Bi2Po5 [R-3m] | r²SCAN+D4 | highest plasma frequency of any direction 7.30 eV | resistivity times mean free path 11.8 10⁻¹⁶ Ω m² | resistivity times mean free path, along the best axis 10.8 10⁻¹⁶ Ω m² | resistivity times mean free path, along the worst axis 14.6 10⁻¹⁶ Ω m²
Th2SnN2 [I4/mmm] | r²SCAN+rVV10 | highest plasma frequency of any direction 4.93 eV | difference between the highest and the lowest plasma frequency 3.24 eV
Au$_2$Bi$_3$ [P6$_3$/mmc, hexagonal] | r²SCAN+rVV10 | highest plasma frequency of any direction 6.99 eV
KAu11Ga20 [P-3m1] | r²SCAN+rVV10 | highest plasma frequency of any direction 5.91 eV | difference between the highest and the lowest plasma frequency 5.03 eV
HfPo [P4/nmm] | r²SCAN+D4 | highest plasma frequency of any direction 2.57 eV | resistivity times mean free path 26.7 10⁻¹⁶ Ω m² | resistivity times mean free path, along the best axis 22.9 10⁻¹⁶ Ω m² | resistivity times mean free path, along the worst axis 39.7 10⁻¹⁶ Ω m²
ordered Mg$_{0.5}$Zn$_{0.5}$In [P4/mmm, tetragonal] | r²SCAN+rVV10 | highest plasma frequency of any direction 10.24 eV
Y6Bi5Te7 [C222] | r²SCAN+rVV10 | highest plasma frequency of any direction 5.77 eV | difference between the highest and the lowest plasma frequency 5.00 eV
LiPtIn$_2$ [Fm-3m, cubic] | r²SCAN+rVV10 | highest plasma frequency of any direction 7.39 eV
CdIn$_2$Sn [P4/mmm, tetragonal] | r²SCAN+rVV10 | highest plasma frequency of any direction 9.38 eV